- B₇CoZr₃ [Cmcm, orthorhombic]: r2SCAN real part of the relative permittivity at 633 nm 4.7, Im(ε) at 633 nm 19